DFT results

| Formula | Symmetry | Functional | Result |
|---|---|---|---|
| K2OsBr4Cl2 | C2/m | r2SCAN+rVV10 | electron mass (at 5° from the normal to the bc plane) 4.7 m_e; electron mass (at 5° from c) 13 m_e; electron mass (along b) 16 m_e |
| B1 Rb1 S2 | R-3c | r2SCAN+rVV10 | electron mass (in the ab plane) 2.8 m_e; electron mass (along c) 3.8 m_e |
| C12H11Cl2N5O2 | P-1 | r2SCAN+rVV10 | electron mass (at 4° from a) 5.0 m_e; electron mass (at 6° from [111]) 38 m_e |
| K3 Sc2 Te6 Ti1 | C2/m | r2SCAN+rVV10 | electron mass (at 4° from a) 2.3 m_e; electron mass (along b) 2.5 m_e; electron mass (at 4° from the normal to the ab plane) 4.0 m_e |
| (C8H14N2)Br2 | P-1 | r2SCAN+rVV10 | electron mass (at 2° from a) 1.0 m_e; electron mass (normal to the ab plane) 9.5 m_e; electron mass (at 8° from b) 37 m_e |
| Fe3 O14 P4 | P1 | r2SCAN+U | electron mass (at 11° from a) 36 m_e |
| Mg1 Mn1 O6 Tl2 | R3 | r²SCAN | electron mass (in the ab plane) 0.35 m_e; electron mass (along c) 0.44 m_e |
| Ca1 F6 Ni2 | P-31m | r2SCAN+U | electron mass (in the ab plane) 10 m_e; electron mass (along c) 7.0 m_e |